Simulation summary

crystal; space group; system; method; shortest Ru···Ru pair distance d_min [Å]
Al4Ir7RuTi4; I4_1/amd; two solute atoms far from each other; r2SCAN; 5.299